{"formula": "Ac4Bi2O", "sg": "I4/mmm", "xc": "DFT (r2SCAN)", "bulk modulus B [GPa]": 53}
{"formula": "C6 Na1 Nb9 S6", "sg": "No. 162", "xc": "DFT (r2SCAN)", "bulk modulus B [GPa]": 81}
{"formula": "As8 Sb1 Si2 Te6 Y1", "sg": "No. 2", "xc": "DFT (r2SCAN)", "bulk modulus B [GPa]": 16}
{"formula": "In1 Ir1 Li1 Ta1", "sg": "No. 216", "xc": "DFT (r2SCAN)", "bulk modulus B [GPa]": 177}
{"formula": "N36 Zn17 Zr18", "sg": "No. 156", "xc": "DFT (r2SCAN)", "bulk modulus B [GPa]": 183}
{"formula": "Cd4Te2SeS", "sg": "R3m", "xc": "r2SCAN+rVV10", "bulk modulus B [GPa]": 49}
{"formula": "Ca3 Ge5 Lu2", "sg": "No. 62", "xc": "DFT (r2SCAN)", "bulk modulus B [GPa]": 65}
{"formula": "In3 K2 O6 Tl1", "sg": "No. 12", "xc": "DFT (r2SCAN)", "bulk modulus B [GPa]": 103}
{"formula": "VMoTc2", "sg": "Fm-3m", "xc": "DFT (r2SCAN)", "bulk modulus B [GPa]": 273}
{"formula": "In1 Li1 N1", "sg": "No. 187", "xc": "DFT (r2SCAN)", "bulk modulus B [GPa]": 79}
{"formula": "Al1 Co2 Nb1", "sg": "No. 194", "xc": "DFT (r2SCAN)", "bulk modulus B [GPa]": 173}
{"formula": "B4 Hf1 Mo1", "sg": "No. 71", "xc": "DFT (r2SCAN)", "bulk modulus B [GPa]": 283}